Sc9Ge11 in Pmmn was studied in r²SCAN, where its crystal density equals 5.25 g/cm³, its ΔE vs. competing phases equals 30 meV atom⁻¹, its cohesive energy of the solid equals 4.72 eV per atom and its total DOS at the Fermi energy equals 0.47 per eV per atom.
Er3Rh2Ge2Si in Cmcm, No. 63 was studied in r²SCAN, where its crystal density equals 9.52 g/cm³, its ΔE vs. competing phases equals 52 meV atom⁻¹ and its total DOS at the Fermi energy equals 0.40 per eV per atom.
Within r²SCAN, CsTa9W4GaBi4 in Pmma is found to have a crystal density of 12.66 g/cm³, a ΔE vs. competing phases of 113 meV atom⁻¹, a cohesive energy of the solid of 6.16 eV per atom and a total DOS at the Fermi energy of 0.62 per eV per atom.
Within r²SCAN, ThRu2Si2 in Fddd, No. 70 is found to have a crystal density of 8.92 g/cm³, a cohesive energy of the solid of 6.44 eV per atom and a total DOS at the Fermi energy of 0.562 per eV per atom.